Calculated properties

1. 4H-silicon carbide [P6_3mc, #186], Cl_{i} center, 4H polytype, charge +1: HSE06 distance from Cl to each of its 2nd to 3rd closest Si neighbors 2.41 Å, Cl–Si stretching force constant for the 2nd to 3rd nearest Si atoms 5.0 eV/Å²